DFT results

Formula; Symmetry; Theory; ΔEf [eV atom⁻¹]
K2Lu3Zn5Ge5; P3m1; r²SCAN; -0.46
TiO(OH)2; Pbam; r²SCAN; -2.11
Pt2ZrIn; P63/mmc; r²SCAN; -0.96
Ag2PbBr4; C2/m; r²SCAN; -0.69
RbAuTe; Cmcm; r2SCAN+rVV10; -0.71
ordered Li2BeGe0.5Si0.5; P-6m2; r²SCAN; -0.26
PtAuGa4; P4/mmm; r²SCAN; -0.44
Pd2OCl2; I41/amd; r²SCAN; -0.61
NaGa2; Imma; r²SCAN; -0.20
Ag2PbHgCl6; R3; r2SCAN+rVV10; -0.92
CuMnO2; C2/m; r2SCAN+U; -1.50
Li3AgH; Pm-3m; r²SCAN; -0.20
HCl; R-3c; r2SCAN+D4; -0.60
PdBr4Cl2; Immm; r2SCAN+rVV10; -0.19
CaBiI; P4/nmm; rev-vdW-DF2; -1.09
NbMo5; Cmmm; r²SCAN; -0.04
ScVB4; P6/mmm; r²SCAN; -0.86
NbVAs; P-62m; r²SCAN; -0.61
NiCu2Au; P4/mmm; r²SCAN; 0.03
Pt2ZrSe6; P-31m; r2SCAN+rVV10; -0.72
Ta2NbSi; I-4; r²SCAN; -0.46
K2In3; I4/mmm; r2SCAN+rVV10; -0.25
ordered ScGe0.25Si0.75; Pmm2; GGA-PBEsol; -0.91
TiRhGa; F-43m; r²SCAN; -0.55